First-principles data

Calculations on Pbcn-phase HfO₂ with Te substituting 6.25% of the cations (zero pressure, one Hf₃₀Te₂O₆₄ SQS) with r2SCAN+rVV10 yield an average effective coordination number of Te of 5.8, an average bond length of Te of 2.140 Å, an average effective coordination number of Hf of 5.9, an average bond length of Hf of 2.083 Å, an average effective coordination number of O of 2.9 and an average bond length of O of 2.086 Å.